DFT results

According to r2SCAN+rVV10, Zr2Fe3Ni (R-3m) (remark: not the ground state) has a density of states N(E) averaged over approximately E$_F$ ± 0.2 eV of 1.088 states/eV per atom, a near-E$_F$ spin polarization of -40.70 % and a largest local magnetic moment (spin contribution) of 2.460 Bohr magnetons. According to DFT (LDA), rock-salt yttrium monoselenide (+0.8% uniaxial strain along [001]) has a density of states N(E) averaged over approximately E$_F$ ± 0.2 eV of 0.482 states/eV per atom, a ⟨v$_F$⟩ of 8.601 10⁵ m/s, a strain energy of 0.969 meV atom⁻¹ and a tension-positive uniaxial stress of 1.721 GPa. According to rMS-RPBEl, Mo$_7$Ru (Im$\bar{3}$m, #229) has a density of states N(E) averaged over approximately E$_F$ ± 0.2 eV of 0.992 states/eV per atom. According to vdW-DF3-opt2, La2Pd4P3 (I-4m2) has a density of states N(E) averaged over approximately E$_F$ ± 0.2 eV of 0.219 states/eV per atom. According to DFT-r2SCAN, Hf$_2$AuAl (I4/mmm, #139) has a density of states N(E) averaged over approximately E$_F$ ± 0.2 eV of 0.809 states/eV per atom, a ⟨v$_F$⟩ of 4.429 10⁵ m/s, a Hill shear modulus of 43.43 GPa, a Young's modulus (Voigt–Reuss–Hill average) of 117.8 GPa, a single-crystal elastic constant C11 of 173.3 GPa and a single-crystal elastic constant C12 of 105.3 GPa. At the HISS level, NdNiBi (F$\bar{4}$3m, #216) shows a density of states N(E) averaged over approximately E$_F$ ± 0.2 eV of 1.449 states/eV per atom, a near-E$_F$ spin polarization of 84.96 % and a largest local magnetic moment (spin contribution) of 3.390 Bohr magnetons. At the DFT-PBEsol level, SrAg4 (I4/mmm) (+1.6% biaxial strain in the (100) plane, other dimensions held) shows a density of states N(E) averaged over approximately E$_F$ ± 0.2 eV of 0.379 states/eV per atom, a strain energy of 4.843 meV atom⁻¹ and a mean in-plane stress (negative in compression) of 2.114 GPa. According to BEEF-vdW, TaCo$_3$ (P6$_3$/mmc, #194) has a density of states N(E) averaged over approximately E$_F$ ± 0.2 eV of 1.017 states/eV per atom and an energy relative to the R$\bar{3}$m phase of 7.87 meV atom⁻¹. According to DFT-r2SCAN, AlCu$_7$ (P2/m, #10) has a density of states N(E) averaged over approximately E$_F$ ± 0.2 eV of 0.275 states/eV per atom. At the DFT-PBEsol level, Au$_3$Cu (Imm2, #44) shows a density of states N(E) averaged over approximately E$_F$ ± 0.2 eV of 0.244 states/eV per atom, a ⟨v$_F$⟩ of 10.77 10⁵ m/s and an energy relative to the Pmmn phase of 13.46 meV atom⁻¹. According to DFT-r2SCAN, Ta$_2$MnIn (P4/mmm, #123) (on the lattice of Hf2MnIn) has a density of states N(E) averaged over approximately E$_F$ ± 0.2 eV of 1.049 states/eV per atom, a ⟨v$_F$⟩ of 2.661 10⁵ m/s, a single-crystal elastic constant C11 of 124.9 GPa, a single-crystal elastic constant C12 of 35.88 GPa, a single-crystal elastic constant C13 of 134.1 GPa and a single-crystal elastic constant C33 of 80.87 GPa. At the TASK level, SnSb$_3$ (R$\bar{3}$m, #166) shows a density of states N(E) averaged over approximately E$_F$ ± 0.2 eV of 0.252 states/eV per atom. According to MS0, Sr2IrRhZn4 (Amm2) (+1.12% shear strain between [001] and [100]) has a density of states N(E) averaged over approximately E$_F$ ± 0.2 eV of 0.496 states/eV per atom. At the DFT-r2SCAN level, FeRhPtAu5 (Pmm2) shows a density of states N(E) averaged over approximately E$_F$ ± 0.2 eV of 0.480 states/eV per atom, a near-E$_F$ spin polarization of -32.84 %, a Hill shear modulus of 36.08 GPa, a Young's modulus (Voigt–Reuss–Hill average) of 101.2 GPa, a largest local magnetic moment (spin contribution) of 3.499 Bohr magnetons and a Hill-averaged Poisson ratio of 0.402. Experiment gives unstrained V2O3 (R-3c) an ordered moment of 1.2 μB (for V). According to DFT (LDA), corundum-type V2O3 (R-3c) (-1% biaxial strain in the (11-20) plane) has a density of states N(E) averaged over approximately E$_F$ ± 0.2 eV of 0.701 states/eV per atom, a near-E$_F$ spin polarization of 58.99 % and a largest local magnetic moment (spin contribution) of 0.930 Bohr magnetons. According to DFT (LDA), Zr$_3$AlN (Cmcm, #63) (+3% uniaxial strain along [010], other dimensions held) has a density of states N(E) averaged over approximately E$_F$ ± 0.2 eV of 0.660 states/eV per atom, a strain energy of 9.753 meV atom⁻¹ and a tension-positive uniaxial stress of 5.862 GPa. According to DFT-r2SCAN, CrCu$_4$ (I4/m, #87) (on the lattice of CrIr4) has a density of states N(E) averaged over approximately E$_F$ ± 0.2 eV of 0.442 states/eV per atom, a near-E$_F$ spin polarization of 12.64 % and a largest local magnetic moment (spin contribution) of 3.715 Bohr magnetons. According to v2-sregTM, eta-AuSn$_4$ (Ccce, #68) has a density of states N(E) averaged over approximately E$_F$ ± 0.2 eV of 0.434 states/eV per atom. At the revTPSS level, Sn$_2$Hg$_3$Se$_2$Te$_3$ (C2/m, #12) shows a density of states N(E) averaged over approximately E$_F$ ± 0.2 eV of 0.313 states/eV per atom. At the r2SCAN+rVV10 level, Ba$_4$PtAu (C2/m, #12) shows a density of states N(E) averaged over approximately E$_F$ ± 0.2 eV of 0.694 states/eV per atom. According to DFT (LDA), IrSn2 (C2/m) has a density of states N(E) averaged over approximately E$_F$ ± 0.2 eV of 0.437 states/eV per atom. At the DFT-PBEsol level, In$_2$AlAs$_3$ (I4/mmm, #139) shows a density of states N(E) averaged over approximately E$_F$ ± 0.2 eV of 0.497 states/eV per atom. According to DFT-PBEsol, RbTiBr$_3$ (P6$_3$/mmc, #194) (-2.4% biaxial strain in the (11-20) plane) has a density of states N(E) averaged over approximately E$_F$ ± 0.2 eV of 0.444 states/eV per atom, a largest local magnetic moment (spin contribution) of 0.994 Bohr magnetons, a strain energy of 4.799 meV atom⁻¹ and a mean in-plane stress (negative in compression) of -1.091 GPa. According to DFT-PBEsol, Ge$_6$SiC (P3m1, #156) (-3.6% biaxial strain in the (0001) plane) has a density of states N(E) averaged over approximately E$_F$ ± 0.2 eV of 0.107 states/eV per atom, a strain energy of 32.00 meV atom⁻¹ and a mean in-plane stress (negative in compression) of -7.518 GPa.